| formula | space group | system | theory | remark | result | experimental value |
|---|---|---|---|---|---|---|
| MoLiPO5 | Pnma, No. 62 | -0.5% biaxial strain in the (100) plane | DFT (LDA) | - | net magnetic moment μ 0.2 μ_B/atom | - |
| Pb4P | I4/mmm, No. 139 | - | PET-MAD-S 1.6 (machine-learned potential) | - | frequency of the lowest Γ-point optical mode (negative values denote imaginary frequencies) -37.10 cm⁻¹ | - |
| rutile SnO2 | P4_2/mnm, No. 136 | +2% uniaxial strain along [100] | DFT (PBEsol) | - | electron band mass 0.18 m₀ | unstrained SnO2 (P42/mnm): electron mass = 0.3 m_e (density-of-states) |
| ordered Sn0.5Ge0.5N | Ima2, No. 46 | +0.5% biaxial strain in the (001) plane | DFT (PBEsol) | - | unit cell dimension a 5.660 Å; b 7.736 Å; c 5.087 Å; ρ 6.541 g/cm^3; average nearest-neighbor distance ⟨dNN⟩ 1.963 Å; shortest Sn nearest-neighbour distance 2.252 Å | - |
| SnGeSi4 | P3m1 | +1.5% uniaxial strain along [1-100] | hybrid DFT (HSE06) | - | theoretical VBM–CBM gap 0.7 eV | - |
| cubic CsPbBr3 | Pm-3m | - | DFT (r2SCAN) | - | ρ 4.603 g/cm^3; average nearest-neighbor distance ⟨dNN⟩ 3.214 Å; unit cell dimension a 5.936 Å; mean distance between the lead site and the 6 closest atoms 2.968 Å | a = 5.874 Å (cubic perovskite); CsPbBr3 (orthorhombic, Pnma): density = 4.86 g/cm³ |
| Ga4PN3 | P-43m | -2% biaxial strain in the (111) plane | DFT (PBEsol) | - | unit cell dimension a 4.696 Å; ρ 5.646 g/cm^3; average nearest-neighbor distance ⟨dNN⟩ 2.005 Å; shortest Ga nearest-neighbour distance 1.973 Å; maximum first-shell bond length around gallium 2.208 Å; lattice strain Δd/d0 of the (111) planes 1.060 % | - |
| CdHgZnS3 | P3m1 | +1% biaxial strain in the (0001) plane | Stillinger-Weber (force field) | - | volume 23 Å3/atom | - |
| Li2CdSiO4 | C2/m | +2.4% biaxial strain in the (001) plane | DFT (PBEsol) | - | unit cell dimension a 9.905 Å; b 2.895 Å; c 5.614 Å; ρ 4.530 g/cm^3; average nearest-neighbor distance ⟨dNN⟩ 1.914 Å; shortest Si nearest-neighbour distance 1.756 Å | - |
| NbZr2N3 | P-3m1, No. 164 | - | rSCAN | - | electronic DOS in a window of about ±0.2 eV centered on the Fermi energy 0.360 states/eV per atom | - |
| ordered W0.5Mo0.5N | P-3m1, No. 164 | +1% biaxial strain in the (11-20) plane | SevenNet-0 (machine-learned potential) | - | volume 10 Å3/atom | - |
| ZB GaAs | - | - | GW (G₀W₀@PBE) | - | theoretical direct gap Eg,dir 1.208 eV | band gap = 1.5 eV (zincblende) |
| Al2Ga5P2As5 | R3m, No. 160 | on the lattice of In5Al2P2As5 | DFT (PBEsol) | - | average nearest-neighbor distance ⟨dNN⟩ 2.540 Å; mean distance between the gallium site and the 4 closest atoms 2.555 Å | - |
| NbMoS3Se | P3m1 | - | PBE+D3(BJ) | - | unit cell dimension a 3.251 Å; c 12.16 Å; ρ 5.432 g/cm^3; average nearest-neighbor distance ⟨dNN⟩ 2.454 Å; shortest Nb nearest-neighbour distance 2.440 Å; maximum first-shell bond length around niobium 2.578 Å | - |
| TaFeBa2O6 | P4/mmm, No. 123 | - | PET-OMat-S (machine-learned potential) | not the ground state; without LO-TO splitting | ω_max(Γ) 690 cm⁻¹ | - |
| ScYAs2 | P4/mmm, No. 123 | - | DFT (PBEsol) | - | frequency of the lowest Γ-point optical mode (negative values denote imaginary frequencies) 97.30 cm⁻¹ | - |
| ordered Hf0.5Zr0.5GeO4 | I-4, No. 82 | -2.25% biaxial strain in the (001) plane | DFT (PBE) | - | volume 10 Å3/atom | - |
| beta-Ge3N4 | - | -0.5% biaxial strain in the (0001) plane | HSE06@PBE | - | theoretical direct gap Eg,dir 3.704 eV | - |
| HfSe2 | - | two-dimensional crystal, on the lattice of TiSe2 | r2SCAN+rVV10 | - | electron affinity 5.1 eV | - |
| MgGeO2 | Cmc2_1, No. 36 | - | rev-vdW-DF2 | - | volume 12 Å3/atom | - |
| Cd2K3Cl7 | I4/mmm, No. 139 | - | PET-OMat-S (machine-learned potential) | without LO-TO splitting | ω_max(Γ) 239 cm⁻¹ | - |
| ordered Zr0.5Ti0.5Si | P-6m2, No. 187 | - | DFT (PBE) | - | formation energy per atom -0.7 eV/atom | - |
| ScSbSTe2 | R3m, No. 160 | - | PBE+D3(BJ) | - | ρ 5.693 g/cm^3; average nearest-neighbor distance ⟨dNN⟩ 2.810 Å; unit cell dimension a 3.997 Å; c 28.71 Å; mean distance between the scandium site and the 6 closest atoms 2.772 Å | - |
| ReCrO6 | P4/mmm, No. 123 | at 10 GPa | DFT (PBE) | - | density of states at the Fermi level 0.294 states/eV per atom | - |
| PtMo | P4/mmm, No. 123 | - | DFT (PBEsol) | - | frequency of the lowest Γ-point optical mode (negative values denote imaginary frequencies) 137.0 cm⁻¹ | - |
| TaMoN2 | Pnnm, No. 58 | - | DFT (PBEsol) | - | electronic DOS in a window of about ±0.2 eV centered on the Fermi energy 0.455 states/eV per atom | - |
| GeSe | - | sheet | DFT (LDA) | - | electron band mass 0.09 m₀ | - |
| Sn2GePb2 | Imm2 | - | DFT (PBEsol) | - | K0 38 GPa | - |
| SiGe | P63/mmc | - | DFT (PBEsol) | doubtful | density of states at the Fermi level 0.353 states/eV per atom | - |
| Zn5Ni5CaSr | Cmm2, No. 35 | -1.5% uniaxial strain along [100] | DFT (PBE) | - | unit cell dimension a 5.240 Å; b 9.107 Å; c 7.999 Å; ρ 6.509 g/cm^3; average nearest-neighbor distance ⟨dNN⟩ 2.581 Å; shortest Zn nearest-neighbour distance 2.483 Å | - |
| Al5GaP6 | P3m1, No. 156 | - | DFT (PBE) | - | ρ 2.590 g/cm^3; average nearest-neighbor distance ⟨dNN⟩ 2.383 Å; unit cell dimension a 3.894 Å; c 19.06 Å; mean distance between the phosphorus site and the 4 closest atoms 2.384 Å | - |
| Hg2SbCl | R3m, No. 160 | - | MACE-MPA-0 (machine-learned potential) | - | volume 36 Å3/atom | - |